Computed values

DFT (LDA) gives Ta6NiGe2 (space group P-62m) (remark: doubtful: the average over energy may be far from the value at the Fermi level itself, and can even change the other way) a N(E) within ~0.4 eV of E_F of 0.613 states/eV per atom.
HISS gives a neutral tungsten antisite on the tantalum site (next to 9 Ta and 5 W) in tetragonal Ta4W3 (space group I4/mmm) (35-atom cell) a N(E) within ~0.4 eV of E_F of 0.671 states/eV per atom.
DFT (r2SCAN) predicts that LaCr2Ge2C (space group P4/mmm) has a N(E) within ~0.4 eV of E_F of 0.521 states/eV per atom, a spin polarization P close to the Fermi level of 0.38 % and a max. atomic spin moment m_s of 1.822 μ_B.
DFT-PBEsol gives orthorhombic MoPt2Si3 (space group Pmc2_1) a N(E) within ~0.4 eV of E_F of 0.205 states/eV per atom.
DFT-PBEsol predicts that a neutral boron antisite on the germanium site in trigonal Sc3Ir3BGe2 (space group P31m) (27-atom cell) has a N(E) within ~0.4 eV of E_F of 0.335 states/eV per atom.
hybrid DFT (HSE06) gives a free-standing 2D crystal of GeTiTe3 (remark: doubtful: a missing or small moment may come from starting with too little spin, or none) a N(E) within ~0.4 eV of E_F of 0.536 states/eV per atom.
rVV10 predicts that a phosphorus-on-sulfur substitution (site 2 of 2) in trigonal Pt3S2Se2Te2 (space group P3m1) (1 in 8) has a N(E) within ~0.4 eV of E_F of 0.330 states/eV per atom.
r2SCAN+SOC predicts that a neutral Bi vacancy (site 1 of 3) in RhAu2Bi4 (space group C2/m) (28-atom cell) has a N(E) within ~0.4 eV of E_F of 0.512 states/eV per atom.
r2SCAN+D3(BJ)-ATM predicts that a neutral silver-site vacancy in orthorhombic RuAgCuO4 (space group Imma) (28-atom cell) has a N(E) within ~0.4 eV of E_F of 0.344 states/eV per atom, a spin polarization P close to the Fermi level of 10.69 %, a total spin magnetic moment of the cell of 7.925 μ_B and a max. atomic spin moment m_s of 1.521 μ_B.
r2SCAN+rVV10 gives a neutral titanium antisite on the vanadium site in tetragonal TiVAl2 (space group I4/mmm) (36-atom cell) a N(E) within ~0.4 eV of E_F of 0.637 states/eV per atom.
DFT-PBEsol gives a neutral silver antisite on the hafnium site (site 1 of 2) in tetragonal Hf3Pd12Ag (space group P4/mmm) (32-atom cell) (remark: doubtful) a N(E) within ~0.4 eV of E_F of 0.759 states/eV per atom.
hybrid DFT (HSE06) gives Ni substituting for Cu in LaYPdCu (space group F-43m) (1 in 8) a N(E) within ~0.4 eV of E_F of 0.590 states/eV per atom.
rVV10 gives a neutral selenium self-interstitial in monoclinic Hf3Se4Te2 (space group C2/m) (27-atom cell) a N(E) within ~0.4 eV of E_F of 0.146 states/eV per atom.
BLYP gives neutral interstitial boron in orthorhombic Mg5Pt6Ni (space group Immm) (36-atom cell) a N(E) within ~0.4 eV of E_F of 0.410 states/eV per atom.
hybrid DFT (HSE06) predicts that hexagonal Sc6Sb2P (space group P-62m) has a N(E) within ~0.4 eV of E_F of 0.750 states/eV per atom, a G_H of 62.85 GPa, a modulus of elasticity (Hill average) of 152.5 GPa, an elastic stiffness c11 of 170.5 GPa, an elastic stiffness c12 of 47.08 GPa and an elastic stiffness c13 of 51.25 GPa.
DFT-PBEsol predicts that a scandium-on-tantalum substitution in tetragonal Ta2VRh (space group P4_2/mmc) (1 in 16) has a N(E) within ~0.4 eV of E_F of 0.837 states/eV per atom.
hybrid DFT (HSE06) gives a titanium-on-hafnium substitution in trigonal Hf2NbC3 (space group P-3m1) (1 in 8) a N(E) within ~0.4 eV of E_F of 0.196 states/eV per atom.
r2SCAN+rVV10 gives B2 NiAl a N(E) within ~0.4 eV of E_F of 0.427 states/eV per atom.
DFT (LDA) predicts that Sc3VRu4 (space group P4/mmm) has a N(E) within ~0.4 eV of E_F of 0.663 states/eV per atom.
hybrid DFT (HSE06) predicts that orthorhombic Ga2AlAs3 (space group F222) has a N(E) within ~0.4 eV of E_F of 0.286 states/eV per atom.
SG4 predicts that V substituting for Cu in theta-Al2Cu (space group I4/mcm) (12.5% V) has a N(E) within ~0.4 eV of E_F of 0.418 states/eV per atom.
hybrid DFT (HSE06) gives a gallium-on-aluminum substitution in tetragonal Pt3Al (space group P4/mbm) (1 in 8) a N(E) within ~0.4 eV of E_F of 0.421 states/eV per atom.
DFT (LDA) gives hexagonal Zr2Cr3Si (space group P6_3/mmc) a N(E) within ~0.4 eV of E_F of 0.913 states/eV per atom.
DFT (LDA) gives monoclinic Ge4Si9C (space group Cm) a N(E) within ~0.4 eV of E_F of 0.068 states/eV per atom.